Computed values

AgIn2PSe2 (space group #119) | fully quasi-harmonic phonons in HSE06 (with r2SCAN's k-mesh correction) | HSE06 fully quasi-harmonic mean linear CTE at room temperature 6.1 ppm/°C
O4PrV (space group #141) | fully quasi-harmonic phonons in HSE06 (with r2SCAN's k-mesh correction) | HSE06 fully quasi-harmonic mean linear CTE at room temperature 4.6 ppm/°C
Mg3O4Zn (space group #221) | fully quasi-harmonic phonons in HSE06 (with r2SCAN's k-mesh correction) | HSE06 fully quasi-harmonic mean linear CTE at room temperature 12.3 ppm/°C
HfTe4 (space group #124) | fully quasi-harmonic phonons in HSE06 (with r2SCAN's k-mesh correction) | HSE06 fully quasi-harmonic mean linear CTE at room temperature 12.3 ppm/°C
Mg2GeO4 (space group Fd-3m) | fully quasi-harmonic phonons in HSE06 (with r2SCAN's k-mesh correction) | HSE06 fully quasi-harmonic mean linear CTE at room temperature 7.1 ppm/°C
GeNiY (space group #62) | fully quasi-harmonic phonons in HSE06 (with r2SCAN's k-mesh correction) | HSE06 fully quasi-harmonic mean linear CTE at room temperature 13.0 ppm/°C
BiSc3Te2 (space group #71) | fully quasi-harmonic phonons in HSE06 (with r2SCAN's k-mesh correction) | HSE06 fully quasi-harmonic mean linear CTE at room temperature 15.6 ppm/°C
CaNi2Al (space group P63/mmc) | fully quasi-harmonic phonons in HSE06 (with r2SCAN's k-mesh correction) | HSE06 fully quasi-harmonic mean linear CTE at room temperature 12.5 ppm/°C
MgZrO3 (space group R3c) | fully quasi-harmonic phonons in HSE06 (with r2SCAN's k-mesh correction) | HSE06 fully quasi-harmonic mean linear CTE at room temperature 8.2 ppm/°C
HfMgO3 (space group #148) | fully quasi-harmonic phonons in HSE06 (with r2SCAN's k-mesh correction) | HSE06 fully quasi-harmonic mean linear CTE at room temperature 8.3 ppm/°C
alpha-ZnP2 (space group P43212) | fully quasi-harmonic phonons in HSE06 (with r2SCAN's k-mesh correction) | HSE06 fully quasi-harmonic mean linear CTE at room temperature 7.0 ppm/°C
calcium-ferrite-type CaCo2O4 | fully quasi-harmonic phonons in HSE06 (with r2SCAN's k-mesh correction) | HSE06 fully quasi-harmonic mean linear CTE at room temperature 7.2 ppm/°C